First-principles data

[r²SCAN+rVV10] (110)-oriented CuCl surface, top Cu atom (originally bonded to 3 Cl) carrying 1 THF, surface area of 1.60 nm² per cell (remark: the whole slab distorted, so it may not be the real surface): Bader net atomic charge (NAC) of Cu = 0.64 e, total ligand charge from Bader analysis = 0.03 e, outward displacement of the Cu atom = 0.26 Å, shortest surface bond of the Cu atom = 2.27 Å, number of surface atoms still bonded to the Cu atom = 3
[r²SCAN+rVV10] clean Cu2O(111) surface, top Cu atom (originally bonded to 1 O) carrying 1 Cl and 1 py (the surface has 1 H on its O atoms; py = pyridine), surface area of 1.24 nm² per cell (remark: its electronic state is in doubt): Bader net atomic charge (NAC) of Cu = 0.89 e, total ligand charge from Bader analysis = -0.65 e, outward displacement of the Cu atom = 2.19 Å, shortest surface bond of the Cu atom = 1.99 Å, number of surface atoms still bonded to the Cu atom = 2